DFT results

TeI⁻ + H dissociation channel of electron attachment to an isolated TeHI molecule by PBE0-D3(BJ)//ωB97X-D3(BJ) (remark: not checked against measurements) -> thermochemical threshold energy at 0 K 0.14 eV
TiCl3⁻ + F dissociation channel of electron attachment to an isolated TiFCl3 molecule by PBE0-D3(BJ)//ωB97X-D3(BJ) (remark: not checked against measurements) -> thermochemical threshold energy at 0 K 3.29 eV
the gas-phase ion-pair formation e⁻ + Mn(EtCp)2 → Mn(EtCp)⁺ + EtCp⁻ + e⁻ by PBE0-D3(BJ)//ωB97X-D3(BJ) (remark: not checked against measurements; a ground state's spin is unsure) -> thermochemical threshold energy at 0 K 7.47 eV
gas-phase dissociative ionization e⁻ + Ir(Me-amd)(CO)2 → Ir(Me-amd)(CO)⁺ + CO + 2 e⁻, Me-amd: N,N'-dimethylacetamidinato by B2GP-PLYP-D3(BJ)//ωB97X-D3(BJ) (remark: not checked against measurements) -> thermochemical threshold energy at 0 K 9.85 eV
the gas-phase dissociative ionization e⁻ + LaCl3(PH3) → LaCl2(PH3)⁺ + Cl + 2 e⁻ by r2SCAN-D4//ωB97X-D3(BJ) (remark: not checked against measurements) -> thermochemical threshold energy at 0 K 10.73 eV
gas-phase dissociative ionization e⁻ + BMe2(NH3) → BMe(NH3) + CH3⁺ + 2 e⁻ by r2SCAN-D4//ωB97X-D3(BJ) (remark: not checked against measurements) -> thermochemical threshold energy at 0 K 13.94 eV
gas-phase dissociative ionization e⁻ + GeMe2I → GeMeI + CH3⁺ + 2 e⁻ by ωB97M-V//ωB97X-D3(BJ) (remark: not checked against measurements) -> thermochemical threshold energy at 0 K 11.45 eV
gas-phase ion-pair formation e⁻ + YEtCl2 → YEtCl⁺ (rearranged) + Cl⁻ + e⁻ by ωB97M-V//ωB97X-D3(BJ) (remark: not checked against measurements) -> thermochemical threshold energy at 0 K 7.68 eV
gas-phase dissociative electron attachment e⁻ + Hf(NMe2)(OH) → Hf(NMe2) + OH⁻ by PBE0-D3(BJ)//ωB97X-D3(BJ) (remark: not checked against measurements) -> thermochemical threshold energy at 0 K 3.90 eV
gas-phase dissociative ionization e⁻ + WOCl4(NCMe) → WOCl3(NCMe)⁺ + Cl + 2 e⁻, NCMe: acetonitrile by r2SCAN-D4//ωB97X-D3(BJ) (remark: not checked against measurements) -> thermochemical threshold energy at 0 K 10.01 eV
C2HF3⁻ + F dissociation channel of electron attachment to an isolated CF3CHF molecule, parent molecule: 1,2,2,2-tetrafluoroethyl radical by CCSD(T)//ωB97X-D3(BJ) (remark: not checked against measurements) -> thermochemical threshold energy at 0 K 3.51 eV
gas-phase EI fragmentation pathway HOF + e⁻ → OH + F⁺ + 2e⁻ by ωB97M-V//ωB97X-D3(BJ) (remark: not checked against measurements) -> thermochemical threshold energy at 0 K 19.47 eV
the gas-phase dissociative ionization e⁻ + NbO(OH)2 → Nb(OH)2 + O⁺ + 2 e⁻ by ωB97M-V//ωB97X-D3(BJ) (remark: not checked against measurements) -> thermochemical threshold energy at 0 K 20.99 eV
TiCl3(NH3)⁺ + Cl + 2e⁻ channel in electron ionization of gaseous TiCl4(NH3) by PBE0-D3(BJ)//ωB97X-D3(BJ) (remark: not checked against measurements) -> thermochemical threshold energy at 0 K 10.57 eV
the gas-phase dissociative electron attachment e⁻ + TaCl4(O2CH) → TaCl4 + O2CH⁻ by B2GP-PLYP-D3(BJ)//ωB97X-D3(BJ) (remark: not checked against measurements) -> thermochemical threshold energy at 0 K 0.91 eV
gas-phase dissociative ionization e⁻ + Ta(NtBu)H → TaH + NtBu⁺ (rearranged) + 2 e⁻ by CCSD(T)//ωB97X-D3(BJ) (remark: not checked against measurements; a ground state's spin is unsure; lacks the spin-orbit correction) -> thermochemical threshold energy at 0 K 12.43 eV